Computed values

Q: What does PET-MAD-S 1.6 (machine-learned potential) give for ordered Ti4Sn0.5Ge0.5N2O in Imm2 ((001) plane strained biaxially by -2.4%)?
A: The strain energy Es is 13.26 meV atom⁻¹ and the direction-averaged in-plane stress σip (positive for tension) is -7.986 GPa.

Q: What does rVV10 give for Cu1 Fe4 Ge2 Ir1 in P-4m2?
A: The total magnetic moment per atom is 1.03 μB/atom.

Task: estimate the GGA-PBEsol result for B4 Mn1 V2 in Immm.
Answer: modulus of rigidity (Hill average) 218.5 GPa, Hill Young's modulus EH 522.5 GPa, Voigt-Reuss-Hill Poisson ratio ν_VRH 0.196, longitudinal acoustic velocity (polycrystalline average) 9.979 km/s, transverse acoustic velocity vT in polycrystalline form 6.138 km/s and elastic-constant Debye temperature TD 1001 K

Q: What does LDA+U give for rubidium trichloromanganate in P4/mbm (FM configuration)?
A: The total magnetic moment per atom is 1.00 μB/atom.

Q: What does GGA-PBEsol give for Co1 Pd1 Pt1 in Imm2 (lattice fixed to that of CoPdNi)?
A: The total magnetic moment per atom is 0.83 μB/atom.

Task: estimate the r²SCAN result for Ag1 Ru1 Sr2 Zn6 in C2/m.
Answer: average volume per atom 22.0 Å^3/atom

Task: estimate the r²SCAN result for Bi1 La6 Sb1 Se6 in Cm.
Answer: direction-averaged hole mass mh (harmonic mean) 0.441 m_0

Task: estimate the HSE06+D3 result for C4H12Si in Pnma (pressurized to 8 GPa).
Answer: maximum distance from C to its first-shell neighbors 1.085 Å and dilatation ΔV/V -29.97 %

Task: estimate the PET-OMat-S (machine-learned potential) result for SrMg3SiN4 in Cm.
Answer: formation energy per atom -0.94 eV per atom

Q: What does GGA-PBEsol give for Co3Cu7 in Cm?
A: The D(E) averaged from about 0.2 eV below to about 0.2 eV above EF is 0.714 states/eV per atom, the degree of spin polarisation around EF is -51.98 % and the largest atomic spin magnetic moment is 1.570 μB.

Task: estimate the LDA result for Cd2 Cl6 Sr1 in C2/m.
Answer: computed min. direct gap 3.457 eV

Q: What does MACE-MPA-0 (machine-learned potential) give for TlPtPO6 in P312?
A: The modulus of rigidity (Hill average) is 50.83 GPa, the Hill Young's modulus EH is 132.2 GPa, the second-order elastic constant C11 is 276.4 GPa, the second-order elastic constant C12 is 127.6 GPa, the second-order elastic constant C13 is 52.82 GPa and the second-order elastic constant C33 is 112.2 GPa.

Task: estimate the r²SCAN result for Ni4 Pt1 Rh5 in P3m1 (uniaxial strain ε = -1.2% along [0001]) (remark: doubtful).
Answer: strain energy Es 2.024 meV atom⁻¹ and stress along the uniaxial loading direction (positive for tension) -3.767 GPa

Q: What does SevenNet-0 (machine-learned potential) give for Co1 Si3 Zr2 in P63/mmc?
A: The formation energy per atom is -0.74 eV per atom.

Q: What does MACE-MPA-0 (machine-learned potential) give for Pt5Al7 in Amm2?
A: The formation energy per atom is -0.74 eV per atom.

Task: estimate the WC result for Fe1 Ga1 Pd1 Rh1 in F-43m.
Answer: D(E) averaged from about 0.2 eV below to about 0.2 eV above EF 0.936 states/eV per atom, Fermi-surface average of vF 2.349 10⁵ m/s, degree of spin polarisation around EF -61.20 % and largest atomic spin magnetic moment 3.157 μB